Computed values

When valence-band holes in molybdenum dibromide dioxide (space group Cc, monoclinic) is calculated with HSE06+SOC, the Seebeck coefficient at 900 K (doping 1e+18 per cm³) is 756 μV/K, the Seebeck coefficient at 900 K (doping 1e+19 per cm³) is 558 μV/K, the Seebeck coefficient at 900 K (doping 1e+20 per cm³) is 361 μV/K and the Seebeck coefficient at 900 K (doping 1e+21 per cm³) is 174 μV/K.